Calculated properties

| Crystal | Space group | Functional | Result |
|---|---|---|---|
| Pb2HfO4 | P2_1/c | r²SCAN | electron effective mass for density of states calculations 1.33 m_e; minimum directional electron effective mass 0.39 m_e; maximum directional electron effective mass 2.76 m_e; energy separation to the next conduction band at the CBM 0.55 eV; m*_DOS,h 2.62 m_e; hole effective mass in the lightest direction 0.87 m_e |
| Si3P2 | P3m1 | r²SCAN | electron effective mass for density of states calculations 2.18 m_e; minimum directional electron effective mass 0.29 m_e; maximum directional electron effective mass 1.80 m_e; energy separation to the next conduction band at the CBM 0.21 eV; m*_DOS,h 1.28 m_e; hole effective mass in the lightest direction 0.21 m_e |
| calcite-type GaBO3 | R-3c | r²SCAN | electron effective mass for density of states calculations 0.66 m_e; minimum directional electron effective mass 0.45 m_e; maximum directional electron effective mass 1.48 m_e; energy separation to the next conduction band at the CBM 2.26 eV; m*_DOS,h 9.99 m_e; hole effective mass in the lightest direction 2.09 m_e |
| orthorhombic Sr2Si | Pnma | r²SCAN+rVV10 | electron effective mass for density of states calculations 0.34 m_e; minimum directional electron effective mass 0.14 m_e; maximum directional electron effective mass 0.62 m_e; energy separation to the next conduction band at the CBM 0.83 eV; m*_DOS,h 1.61 m_e; hole effective mass in the lightest direction 0.46 m_e |
| Ca2CdWO6 | P2_1/c | r²SCAN | electron effective mass for density of states calculations 1.17 m_e; minimum directional electron effective mass 0.92 m_e; maximum directional electron effective mass 2.34 m_e; energy separation to the next conduction band at the CBM 0.40 eV; m*_DOS,h 11.85 m_e; hole effective mass in the lightest direction 3.34 m_e |
| Ba3AgAuO5 | C2/c | r²SCAN | electron effective mass for density of states calculations 8.69 m_e; minimum directional electron effective mass 1.80 m_e; maximum directional electron effective mass 29.93 m_e; energy separation to the next conduction band at the CBM 1.33 eV; m*_DOS,h 7.71 m_e; hole effective mass in the lightest direction 0.32 m_e |
| monoclinic Ag2CO3 | - | r²SCAN+D4 | electron effective mass for density of states calculations 0.90 m_e; smallest vertical gap to the next band up among states near the conduction band edge 1.64 eV; minimum directional electron effective mass 0.40 m_e; maximum directional electron effective mass 1.83 m_e; energy separation to the next conduction band at the CBM 1.97 eV; m*_DOS,h 2.81 m_e |
| TiGeTe4 | Cmc2_1 | r²SCAN+rVV10 | electron effective mass for density of states calculations 1.11 m_e; minimum directional electron effective mass 0.37 m_e; maximum directional electron effective mass 1.03 m_e; energy separation to the next conduction band at the CBM 0.00 eV; m*_DOS,h 0.67 m_e; hole effective mass in the lightest direction 0.39 m_e |
| AlSi3C3N | C222_1 | r²SCAN+D4 | electron effective mass for density of states calculations 0.51 m_e; smallest vertical gap to the next band up among states near the conduction band edge 0.00 eV; minimum directional electron effective mass 0.30 m_e; maximum directional electron effective mass 0.37 m_e; energy separation to the next conduction band at the CBM 0.00 eV; m*_DOS,h 2.56 m_e |
| ordered BiSI0.5Br0.5 | Pmm2 | r²SCAN+rVV10 | electron effective mass for density of states calculations 0.90 m_e; minimum directional electron effective mass 0.08 m_e; maximum directional electron effective mass 2.64 m_e; energy separation to the next conduction band at the CBM 0.01 eV; m*_DOS,h 1.78 m_e; hole effective mass in the lightest direction 0.52 m_e |
| Ba2Pb | Pnma | r²SCAN+rVV10 | electron effective mass for density of states calculations 0.38 m_e; minimum directional electron effective mass 0.17 m_e; maximum directional electron effective mass 0.72 m_e; energy separation to the next conduction band at the CBM 0.36 eV; m*_DOS,h 0.66 m_e; hole effective mass in the lightest direction 0.22 m_e |
| Li3CuCl4 | I4/mmm | r²SCAN+rVV10 | electron effective mass for density of states calculations 0.58 m_e; minimum directional electron effective mass 0.43 m_e; maximum directional electron effective mass 1.18 m_e; energy separation to the next conduction band at the CBM 2.48 eV; m*_DOS,h 3.04 m_e; hole effective mass in the lightest direction 0.65 m_e |